DFT results

Crystal; Symmetry; Case; Functional; Remark; Result
Cu5Ga9Se16; No. 115; -; r²SCAN; -; "elastic shear modulus 30 GPa; Young modulus 76 GPa"
ScIr2Al; Fm-3m; -; r²SCAN; -; "elastic shear modulus 121 GPa; Young modulus 305 GPa"
Ta5Ru6Rh; No. 71; -; r²SCAN; -; "elastic shear modulus 104 GPa; Young modulus 277 GPa"
Nd4AlSe3; I4/mmm; -; r²SCAN+rVV10; -; "ρ 6.42 g/cc; decomposition energy (negative if stable) 0 meV/atom; D(EF) 0.31 per eV per atom"
CsBaI3; No. 62; (101) surface; r²SCAN+rVV10; -; surface energy per unit area 0.19 J/m2
BiZrO4; No. 2; -; r²SCAN; -; B0 116 GPa
Ti16BN15; No. 229; spin-paired calculation; r²SCAN; -; formation energy per atom -1.86 eV per atom
HgGa2S2; R-3m; -; r²SCAN; -; "electron density-of-states effective mass 0.75 m₀; hole density-of-states effective mass 3.11 m₀; averaged hole mass from the r2SCAN meta-GGA 0.97 m₀; minimum energy separation to the next conduction band for states near the CBM 0.28 eV; m*e along the lightest axis 0.26 m₀; m*e along the heaviest axis 0.44 m₀"
InSiAs; Imm2; -; r²SCAN+rVV10; -; "ρ 4.80 g/cc; decomposition energy (negative if stable) 93 meV/atom; cohesive energy (E_coh) 3.66 eV per atom"
ZnSc2O4; No. 227; -; HSEsol; -; calculated VBM–CBM gap 4.88 eV
SrTeO4; Pbcn; (010) surface; r²SCAN; -; surface energy per unit area 0.68 J/m2
Sr2P2S6; No. 14; (010) surface; r²SCAN; -; surface energy per unit area 0.38 J/m2
Al2CrF9; P-3m1; -; r²SCAN+U; -; cell volume per atom 12.3 Å³/atom
SnIrSe; No. 14; (001) surface; r²SCAN+rVV10; about 0.5 eV more on a face of like energy; "semi-local DFT electron affinity (EA) 4.28 eV; depth of the valence band maximum below the vacuum level in semilocal DFT 4.85 eV"
Ba2Sc2O5; Ima2; -; DD-RSH-CAM with spin-orbit coupling; -; calculated DD-RSH-CAM minimum direct gap minus fundamental gap 0.00 eV
MoPt2Si3; No. 26; (121) surface; r²SCAN; -; surface energy per unit area 2.02 J/m2
LiAl12; No. 139; (110) surface; r²SCAN; -; oxygen adsorption energy calculated with the r²SCAN functional -1.924 eV
Pd4AlSi; No. 62; (114) surface; r²SCAN; -; surface energy per unit area 1.50 J/m2
C2S2F4; No. 61; Al_C; the study of a defect (r²SCAN+rVV10, along one configuration coordinate); relaxed again to a volume 10% smaller than its try's; "full width at half-maximum (FWHM) of the defect-related PL band at room temperature 0.53 eV; Huang-Rhys factor of the defect 12.1"
Sc5In2Bi2; No. 64; -; r²SCAN; the magnetic order is undecided; "maximum local magnetic moment 0.15 μB; net magnetization 0.04 T; magnitude of the spin polarization at the Fermi level 24 %; FM stabilisation energy against the most favourable competing order 1 meV per magnetic atom"
Zr7N8; P-1; -; RPBE; -; ΔE_H (RPBE) -0.09 eV
ScZrNi2Sn2; R3m; -; r²SCAN+rVV10; -; "ρ 7.16 g/cc; decomposition energy (negative if stable) 16 meV/atom; cohesive energy (E_coh) 5.20 eV per atom; D(EF) 0.59 per eV per atom"
BaIn; Cmcm; -; r²SCAN; -; total magnetic moment per atom 0.00 μB per atom
Mg3CdSe4; P-43m; -; r²SCAN; -; "ρ 3.87 g/cc; decomposition energy (negative if stable) 5 meV/atom; cohesive energy (E_coh) 3.33 eV per atom"